ZnMn$_3$O$_7$·3H$_2$O [R$\bar{3}$] / r2SCAN+U+rVV10 / net magnetization 0.45 Bohr magnetons per atom